{"formula": "reaction Mo(PhEt)2* → Mo(cyclo[C(CHCH3)CHCHCHCHCH])(PhEt)* + H* on Mo(321) precovered with 7.8 H per nm²", "case": "1.67 nm² cell, PhEt: ethylbenzene", "xc": "optB88-vdW//rev-vdW-DF2", "remark": "the same calculation in rev-vdW-DF2 missed its lab check on clean surfaces' barriers; an adsorbate's ring lies on the surface, and has nearly left its metal", "activation barrier relative to the adsorbed reactant [eV]": 0.66}
{"formula": "alpha-Al2O3", "case": "Zn on the Al site complexed with Y on the Al site, charge -1", "xc": "r²SCAN", "remark": "such values missed their lab check, which had only other elements", "initial-state Al 2p core-level shift ΔEB with respect to the perfect crystal for the atom at 2.7 Å from the defect centre [eV]": -0.70, "initial-state Al 2p core-level shift ΔEB with respect to the perfect crystal for the atom at 2.8 Å from the defect centre [eV]": -0.54, "Al 2p binding-energy shift from the defect-free crystal in the initial-state approximation (average of 2 atoms 3.6 Å from the defect center) [eV]": -0.41}
{"formula": "amorphous In-Ga-Zn oxide (In:Ga:Zn = 1:4:1)", "case": "In atom (bonded to 6 O; 3.58 Å from the defect) at interstitial H (charge -1; as H on metal; nearest metals Ga at 1.8 Å, In at 1.9 Å, Ga at 2.8 Å, Ga at 3.0 Å and Zn at 3.2 Å)", "xc": "r²SCAN", "remark": "such values missed their lab check, which had only other elements; a learned potential made the glass; usually not the lowest form at this charge", "C_Q (e²qQ/h) of ¹¹⁵In [MHz]": 178, "quadrupolar asymmetry parameter ηQ": 0.17}
{"formula": "reaction HF* → F* + H* on Si-terminated MnP-type RhSi(011) (axes b < a < c) precovered with 17.7 F per nm²", "case": "1.58 nm² cell", "xc": "r2SCAN+rVV10//rev-vdW-DF2", "remark": "the same calculation in rev-vdW-DF2 missed its lab check on clean surfaces' barriers; the layer has a lower arrangement that the search missed; the surface itself rearranges; the layer rearranges into a lower form than its reference; may include a further rebuilding of the surface; only an estimate, as no saddle converged; a reactant or product has no intact minimum", "ETS − E(gas-phase reactant) [eV]": 0.74}
{"formula": "N substituting for O, with H added, near the a-HfO2/a-In2O3 interface", "case": "5.5 Å into the amorphous In2O3 from interface 1", "xc": "r²SCAN", "remark": "one site in one model; includes a wider rearrangement of the stack; an unsure charge correction; the passivant doesn't stay bonded at the defect; not checked against measurements", "E_bind (> 0 if bound) relative to interstitial H 4.9 Å into amorphous In2O3, EF at VBM (a-In2O3) [eV]": 0.15, "H dissociation energy to interstitial H 4.9 Å into a-In2O3, EF at mid-gap of a-In2O3 [eV]": 0.15, "H binding energy relative to interstitial H 4.9 Å into a-In2O3, positive if bound, EF at the CBM of a-In2O3 [eV]": 0.15}
{"formula": "Si2Cl6 adsorbate on the (110) face of fluorinated rutile TiO2, 5.2 terminal F/nm² and 5.2 bridging F/nm²", "case": "coverage 0.87 per nm², intact", "xc": "rev-vdW-DF2//r2SCAN+rVV10", "remark": "not checked against measurements; depends on the slab's thickness; the surface is metastable, as it has a lower form; at best metastable, as a reacted form is lower in r2SCAN+rVV10", "E_ads (negative for stable adsorption) [eV]": -0.39}
{"formula": "the aqueous cleavage of the Si-H bond of SiF3-H by F⁻ with NH4⁺", "case": "3 further explicit waters, etchant at 1 mol/L, its parts already together, associative path", "xc": "B3LYP-D4/C-PCM", "remark": "this method missed its lab check", "free energy rise between the two structures that determine the ωB97M-V barrier (25 °C) [kJ mol⁻¹]": 67.6}
{"formula": "clean monoclinic HfO2(-111) slab", "case": "Cl atom (bonded to Al, and to Hf of the surface; one of 2 alike) of intact adsorbed AlCl3, coverage 0.76 per nm²", "xc": "PBEsol ΔSCF on r2SCAN+rVV10 geometries", "remark": "not checked against measurements", "Cl 2p3/2 binding energy minus that of Cl bonded to Al in gaseous AlCl3 [eV]": -1.89}
{"formula": "amorphous SiO2 with a surface OH density of 4.1 nm⁻²", "case": "band of the symmetric Si-O stretch of O bonded to two Si (mixed with the motion of the slab's own bonds; rock of CH2 bonded to C and Si; one mode per cell) at the reacting site before the step O-H* + O-Si(nPr)Cl2* → (O)2Si(nPr)Cl* + HCl (earlier: Si(nPr)Cl3 binds at O-H and loses Cl as HCl), 1.5 nm² cell", "xc": "PBEsol", "remark": "not checked against measurements; one small patch, and a learned potential made the glass; less sure, as it couples to atoms that were held; rough, from few k-points", "total in-plane IR intensity per cell (both components added) [km/mol]": 210}
{"formula": "amorphous ternary oxide containing gallium and zinc in a mole ratio of 1 to 5", "case": "Zn atom (bonded to 3 O and 1 H; to 5 O without the defect; 1.68 Å from the defect) at an O vacancy holding two H (charge 0; as two H on metals; the missing O was bonded to 2 Ga and 1 Zn; nearest metals Ga at 1.8 Å, Zn at 2.0 Å, Ga at 2.8 Å, Zn at 3.2 Å and Zn at 3.3 Å)", "xc": "r²SCAN", "remark": "not checked against measurements; a learned potential made the glass; includes a lasting rearrangement of the glass; with the core hole its sign may differ", "initial-state Zn 1s binding energy relative to the average for zinc in the defect-free film [eV]": 0.36, "Zn 1s BE shift (initial state only, same atom, defective minus pristine) [eV]": 0.48}
{"formula": "aqueous-phase conversion of [Cr(H2O)6]³⁺ to [CrBr(H2O)5]²⁺ by coordination of Br⁻ and loss of H2O", "xc": "r2SCAN-D4/SMD//B3LYP-D4 with 12 explicit outer waters", "remark": "the same calculation in ωB97M-V/SMD missed its lab check; the method's mean absolute error on like measurements is 2.9 log units", "base-10 logarithm of the binding constant K at 25 °C": -3.0}
{"formula": "gaseous HfCl3(NH3)", "case": "name: amminetrichlorohafnium", "xc": "binary-encounter-Bethe (BEB) theory on G0W0 levels//ωB97X-D3(BJ)", "remark": "not checked against measurements", "kiz (Maxwellian, Te = 2 eV) [m³/s]": 9.2e-16, "kiz (Maxwellian, Te = 3 eV) [m³/s]": 5.7e-15, "kiz (Maxwellian, Te = 5 eV) [m³/s]": 3.1e-14, "kiz (Maxwellian, Te = 10 eV) [m³/s]": 1.5e-13}
{"formula": "interstitial Ga near the interface of amorphous Al2O3 on amorphous InGaZn4O7", "case": "4.6 Å into the amorphous Al2O3 from interface 2, bonded to 4 O at charge +3, bonded to 1 O at charge +1", "xc": "HISS", "remark": "one site in one model; shallow levels aren't counted; includes a wider rearrangement of the stack; the defect moves or rebonds away from this site; its depth differs with its charge", "Fermi-level-independent charge state in the band gap of amorphous InGaZn4O7 [e]": 3}
{"formula": "monoclinic ZrO2", "case": "Se on the O site, on the O site with 3 Zr neighbours at a mean 2.09 Å, net spin 0 μB at charge +2 and 1 μB at charge +1, in a metastable form at charge +2", "xc": "r²SCAN", "remark": "it has rearranged away from the named sites; one charge is never the lowest (negative U); this method missed its lab check", "(+/2+) charge transition level above the VBM [eV]": 1.82, "(+/2+) charge transition level below the CBM [eV]": 2.34}
{"formula": "a-InGaZnO4 (6.9 OH/nm²)", "case": "N atom (bonded to H, C and Si, and to Ga of the surface) of intact adsorbed SiH2(NHtBu)2, coverage 0.43 per nm²", "xc": "HSE06 ΔSCF on r2SCAN+rVV10 geometries", "remark": "not checked against measurements; one small patch, and a learned potential made the glass; the surface is metastable, as it has a lower form; a bond of the surface opens", "core-level N 1s binding-energy shift (relative to N bonded to H, C and Si in gaseous SiH2(NHtBu)2) [eV]": 0.18}
{"formula": "near-interface carbon interstitial in SiO2/4H-SiC(1-100)", "case": "1.2 Å into the amorphous SiO2 from interface 2, bonded to 1 C + 3 Si at charge +2, bonded to 4 Si at charge -2", "xc": "HISS", "remark": "one site in one model; includes a wider rearrangement of the stack; its rebonding leaves an atom further out short of a bond; the defect moves or rebonds away from this site; its depth differs with its charge; the same calculation in HSE06 missed its lab check", "thermodynamic transition level ε(+2/+1) relative to the 4H-SiC valence band maximum [eV]": 0.15}
{"formula": "gaseous Cu(thd)2⁺", "case": "triplet, cation of: bis(2,2,6,6-tetramethyl-3,5-heptanedionato)copper", "xc": "B2GP-PLYP-D3(BJ)//ωB97X-D3(BJ)", "remark": "the singlet is spin-contaminated, so the true gap is probably about twice this; a ground state's spin is unsure", "S–T gap E_singlet − E_triplet (without ZPVE) [eV]": 0.02}
{"formula": "Al0.25Ga0.75N/GaN(0001) with the Al0.25Ga0.75N coherently strained to the substrate", "case": "N atom (bonded to 1 H at 1.00 Å and 3 Ga at 1.96 Å; bonded to the added H; 1.4 Å into the GaN from the interface at the Ga face (0001) of GaN) at interstitial H (charge +1; 2.4 Å into the GaN from the interface at the Ga face (0001) of GaN) in a stack", "xc": "PBEsol ΔSCF on HSE06 geometries", "remark": "atoms' shifts narrowly missed their lab check; one small model of the interface; the alloy is an ordered stand-in", "N 1s core-level shift relative to the same atom in the defect-free structure [eV]": 1.09, "N 1s binding-energy shift excluding final-state screening, vs. the same atom with no defect [eV]": 0.70, "core-hole screening contribution to the N 1s shift with respect to the same atom in the absence of the defect [eV]": 0.39}
{"formula": "(CH3)3CNH2(ads) → CH3C(CH2)(CH3)NH2(ads) + H(ads) on Ru(0001) at a NH precoverage of 7.9 nm⁻²", "case": "1.02 nm² cell", "xc": "harmonic transition-state theory on RPBE//rev-vdW-DF2", "remark": "any barrier to entering the layer is left out; may be too fast, as any rise to the separated fragments isn't counted", "log10 of the reactive sticking coefficient at 300 °C, neglecting site blocking by the layer": -21.7}
{"formula": "initially bare 4H-SiC(11-20), after adsorbing 14.9 HF per nm²", "case": "removal of one surface atom as SiF3(g), 1.07 nm² cell", "xc": "r2SCAN+rVV10", "remark": "not checked against measurements; a rebuilt layer, which a real surface needn't reach; an upper bound", "lowest removal energy found among the sites, with any ligands supplied by the surface [eV]": 4.35}
{"formula": "the aqueous cleavage of the Si-O bond of Si(CH3)F2-OSiH3 (a cluster model of a low-k organosilicate) by HF with H3O⁺", "case": "3 further explicit waters, etchant at 1 mol/L, its parts already together, an alternative to the lowest path found, associative path", "xc": "PBE0-D3(BJ)/SMD//B3LYP-D4", "remark": "this method missed its lab check", "Gibbs free energy of activation ΔG‡ at 25 °C for the greatest climb from the reactants or any previously reached minimum [kJ mol⁻¹]": 72.1}
{"formula": "amorphous ternary oxide containing indium and zinc in a mole ratio of 1 to 2", "case": "O atom (of a hydroxyl; neighbours Zn at 2.07 Å (which has 5 O), In at 2.25 Å (5 O), In at 2.26 Å (4 O); H at 0.993 Å; 0.99 Å from the defect) at interstitial H (charge -1; as a hydroxyl; nearest metals Zn at 2.4 Å, Zn at 2.4 Å, Zn at 2.4 Å, Zn at 2.4 Å and In at 2.5 Å)", "xc": "HSE06 on r2SCAN geometries", "remark": "such values missed their lab check; a learned potential made the glass; it may ionize in a larger cell; metals trap two of the electrons, and in HSE06 such forms are almost never as stable as charge +1", "electric quadrupole coupling constant C_Q of the O-17 nucleus [MHz]": -4.59, "quadrupolar asymmetry parameter ηQ": 0.20}
{"formula": "amorphous HfO2 on amorphous InGa3Zn2O8", "case": "O atom (bonded to 3 Ga at 1.93 to 2.04 Å; 3.7 Å from the defect's centre; 4.0 Å into the amorphous InGa3Zn2O8 from the other interface) at an O vacancy with added 2 H (charge +4; 6.2 Å into the amorphous InGa3Zn2O8 from the interface) in a stack", "xc": "HSE06 ΔSCF", "remark": "atoms' shifts narrowly missed their lab check; one small model of the interface; includes a wider rearrangement of the stack; atoms move off their sites; the passivant doesn't stay bonded at the defect", "O 1s core-level shift relative to the same atom in the defect-free structure [eV]": 1.01}
{"formula": "hexagonal GaN", "case": "Sc on the Ga site complexed with Mg on the Ga site, charge -1, atom: Mg with 4 N at 2.03 Å, part of the defect", "xc": "PBEsol ΔSCF on r2SCAN geometries", "remark": "such values missed their lab check, which had only other elements; the frozen core may make Mg's shifts 10 to 20% too large", "Mg 2p XPS chemical shift vs. Mg on the Ga site (q = -1) [eV]": 0.02}